DFT results

crystal	symmetry	theory	58.4 nm reflectivity calculated with time-dependent DFT [%]	30.4 nm reflectivity calculated with time-dependent DFT [%]	TD-DFT optical penetration depth δ$_{p}$ at λ = 58.4 nm [nm]	TD-DFT optical penetration depth δ$_{p}$ at λ = 30.4 nm [nm]
fluorite-type cobalt disilicide	-	LDA	19.3	0.35	14.7	51.2
MgIrB$_{4}$	Pbam	r²SCAN	27.6	1.04	8.7	24.4
Ir$_{2}$Pt	Pnma	r²SCAN	30.3	3.52	3.4	11.2
aluminum monosulfide (AlS)	Pnnm	LDA	4.7	0.16	29.9	425.8
vanadium diphosphide (VP$_{2}$)	C2/m	r²SCAN	37.7	0.17	12.6	55.7
Al$_{4}$BCP	Imma	r²SCAN	8.2	0.28	43.2	122.6
W2IrB6	Cmcm	r²SCAN	44.4	0.87	5.8	20.9
MoRe$_{3}$Os$_{4}$	P$\bar{6}$m2	r²SCAN	47.1	0.78	3.8	19.0
olivine iron germanium sulfide	-	r²SCAN	13.1	0.26	15.7	61.7
Re$_{6}$IrB$_{3}$	P6$_{3}$mc	r²SCAN	39.5	0.68	4.3	30.4
Re$_{3}$Os$_{4}$Pt	P$\bar{6}$m2	r²SCAN	42.1	1.12	3.6	21.6
V$_{2}$Os$_{7}$C	P6$_{3}$/mmc	r²SCAN	38.7	1.05	3.9	20.0
Tc7Ir	P-6m2	r²SCAN	39.4	0.67	4.1	14.7
Be$_{2}$Si$_{8}$C$_{9}$	P$\bar{4}$m2	LDA	35.4	0.73	11.6	52.7
RuOs$_{3}$B$_{4}$	P$\bar{6}$m2	r²SCAN	39.1	1.79	4.4	19.9
MoRe$_{3}$B$_{4}$	P3m1	r²SCAN	48.2	0.54	5.0	23.9
WReB8	P-6m2	r²SCAN	47.1	0.86	6.1	37.2
zinc-blende manganese sulfide	-	r²SCAN	7.3	0.13	16.9	72.3
WIrB$_{4}$	Pmma	r²SCAN	45.4	0.97	5.6	21.0
MoRu$_{3}$Os$_{4}$	P$\bar{6}$m2	r²SCAN	39.3	1.37	3.7	14.5
CoSi$_{3}$	P$\bar{3}$m1	r²SCAN	15.6	0.36	20.7	56.9
Al3BS6	Pmn21	r²SCAN	8.5	0.22	21.0	331.2
Re$_{2}$IrB$_{6}$	Cmcm	LDA	41.3	1.13	5.5	29.3
Ba$_{2}$Al$_{3}$BS$_{8}$	Pm	r²SCAN	9.3	0.31	12.5	158.9
WRe6Ir	P-6m2	r²SCAN	48.1	0.41	4.0	25.5
LiRu$_{7}$N	Imm2	LDA	26.0	0.76	4.4	21.6
W$_{2}$RuB$_{12}$	Immm	r²SCAN	35.4	0.78	6.3	30.6
W5B4C3	P-6m2	LDA	40.7	0.58	5.5	19.0
TiWB$_{4}$	Immm	r²SCAN	41.1	0.65	6.7	16.4